compound & system & functional & remark & orders of magnitude by which uptake on Mo(110) is faster than on Si$_{3}$N$_{4}$ at 250 °C & orders of magnitude by which uptake on Mo(110) is faster than on Si$_{3}$N$_{4}$ at 400 °C & orders of magnitude by which uptake on Mo(110) is faster than on Si$_{3}$N$_{4}$ at 550 °C \\
\hline
pristine Mo(110) compared with an amorphous Si$_{3}$N$_{4}$ surface carrying 4.3 NH$_{2}$ and 4.3 NH groups per nm² & initial uptake of MoO2Br2 after the inhibitor bis(dimethylamino)dimethylsilane (100 Pa; a full layer wherever it stays), precursor partial pressure 10 Pa & transition-state theory on r2SCAN+rVV10 (no better than guessing on published processes) & this method missed its lab check on sticking probabilities; first steps on ideal surfaces, not a film's selectivity; one patch of a glass that a learned potential made; the slab has a lower form; this approach missed its lab check on selectivity; uptake on Mo(110) is rough & 0.0 & 0.0 & 0.2 \\